Computed values

crystal & case & method & remark & result \\
\hline
clean (110) surface of tungsten & reaction Mo(CO)6 → Mo(CO)5* + CO* at a full inhibitor layer of butyltrihydroxysilane (bound by Si(nBu)(OH)3 → SiC4H11O3* + ½ H2; 5.4 per nm²), less one molecule per cell,, 1.48 nm² supercell, gas pressure 10 Pa & transition-state theory on rev-vdW-DF2//r2SCAN+rVV10 & not checked against measurements; from a constrained structure, not a true saddle; other bonds change too; the inhibitors move aside, over an unknown barrier; the reference layer relaxed to a lower form; with estimated vibrations & log10 of the reverse rate constant in s⁻¹ (250 °C) 6.2 \\
bare Ru(0001) & reaction [C4H7O]* + Hf(MeCp)2Me(OMe) → Me* + [C4H7O]Hf(MeCp)2(OMe)* (Hf(MeCp)2Me(OMe) = methoxo(methyl)bis(methylcyclopentadienyl)hafnium) at a full inhibitor layer of butanal (bound by butanal → C4H7O* + ½ H2; 3.8 per nm²), 1.57 nm² cell, gas at 10 Pa & transition-state theory on r2SCAN+rVV10 & not checked against measurements; a product has no bond to the surface, and might desorb; an unconfirmed saddle; with estimated vibrations & log10 of the reverse rate constant in s⁻¹ (250 °C) -1.6 \\
bare Cu(111) & reaction HfCp(NMe2)3 → C11H22HfN3* + H* (by C-H scission; HfCp(NMe2)3 = (cyclopentadienyl)tris(dimethylamido)hafnium) at a full inhibitor layer of benzotriazole (bound by benzotriazole → C6H4N3* + ½ H2; 4.7 per nm²), less one molecule per cell,, 1.48 nm² cell, gas at 10 Pa & transition-state theory on optB88-vdW//r2SCAN+rVV10 & not checked against measurements; a product has no bond to the surface, and might desorb; the inhibitors move aside, over an unknown barrier; with estimated vibrations & log10 of the reverse rate constant in s⁻¹ (250 °C) -3.8 \\
clean (110) surface of molybdenum & reaction Ru(tmm)(CO)3 → Ru(tmm)(CO)2* + CO* (Ru(tmm)(CO)3 = tricarbonyl(trimethylenemethane)ruthenium) at a full inhibitor layer of butanal (bound by butanal → C4H7O* + ½ H2; 5.9 per nm²), less one molecule per cell,, 1.54 nm² supercell, gas pressure 10 Pa & transition-state theory on rev-vdW-DF2//r2SCAN+rVV10 & not checked against measurements; a spectator ligand has slipped on or left its metal; from a constrained structure, not a true saddle; the inhibitors move aside, over an unknown barrier; the top may be a constrained point on the way into the layer; with estimated vibrations & log10 of the reverse rate constant in s⁻¹ (250 °C) -2.5 \\
TiN(100) (clean surface) & reaction MoF6 → MoF5* + F* at a full inhibitor layer of aniline (bound by aniline → C6H6N* + ½ H2; 4.5 per nm²), less one molecule per cell,, 1.78 nm² supercell, gas pressure 10 Pa & transition-state theory on r2SCAN+rVV10 & not checked against measurements; from a constrained structure, not a true saddle; the rate leaves out the wait in a deeper state, so may be far too fast; the top may be a constrained point on the way into the layer; with estimated vibrations & log10 of the reverse rate constant in s⁻¹ (400 °C) -21.6; log10 of the reaction probability per collision (400 °C) 0.0 \\
a-HfO2 (6.7 OH/nm²) & reaction [C2H5O]* + Hf(OtBu)4 → OtBu* + [C2H5O]Hf(OtBu)3 (Hf(OtBu)4 = tetrakis(tert-butoxo)hafnium) at a full inhibitor layer of ethanol (bound by EtOH + OH* → C2H5O* + H2O; 5.9 per nm²), 1.19 nm² supercell, gas pressure 10 Pa & transition-state theory on r2SCAN+rVV10 & not checked against measurements; from a constrained structure, not a true saddle; in the adsorbed product the ligand only bridges to the surface; one patch of a glass that a learned potential made; the constraint may raise the top; with estimated vibrations & log10 of the reverse rate constant in s⁻¹ (250 °C) 9.3 \\
methylated amorphous SiO2 as a model for SiOCH, with 2.8 Si–CH3 nm⁻² and 1.4 OH nm⁻² & reaction O-H* + SiH2(NEt2)2 → O-SiH2(NEt2)* + HNEt2 (SiH2(NEt2)2 = bis(diethylamino)silane) at a full inhibitor layer of (dimethylamino)trimethylsilane (bound by SiMe3(NMe2) + H* → SiC3H9* + C2H7N; 0.7 per nm²), 1.45 nm² supercell, gas pressure 10 Pa & transition-state theory on r2SCAN+rVV10 & not checked against measurements; a higher saddle may lie on the way; an unconfirmed saddle; one patch of a glass that a learned potential made; the by-product is still bonded; the slab may have a lower form; with estimated vibrations & log10 of the reverse rate constant in s⁻¹ (250 °C) 3.7 \\
a-Al2O3 (7.2 OH/nm²) & reaction C6H5S* + H2 → PhSH + H* at a full inhibitor layer of benzenethiol (bound by PhSH + OH* → C6H5S* + H2O; 2.7 per nm²), 1.11 nm² supercell, gas pressure 10 Pa & transition-state theory on r2SCAN+rVV10 & this method missed its lab check on layers' densities and losses; a higher saddle may lie on the way; one patch of a glass that a learned potential made; the reference surface relaxed to a lower form; the slab has a lower form & log10 of the reverse rate constant in s⁻¹ (250 °C) 8.9; log10 of the reaction probability per collision (250 °C) -15.2 \\
amorphous Si3N4 with 4.3 NH2 and 4.3 NH per 100 Å² of surface & reaction N-H* + HfI4 → N-HfI3* + HI, 1.16 nm² supercell, gas pressure 10 Pa & transition-state theory on HSE06-D3(BJ)//r2SCAN+rVV10 & r2SCAN+rVV10 missed its lab check on sticking probabilities; its edge-sharing tetrahedra may be unusually reactive; one patch of a glass that a learned potential made; other bonds change too; the adsorbed by-product has given its proton to another atom; the slab has a lower form & log10 of the reverse rate constant in s⁻¹ (250 °C) 5.0 \\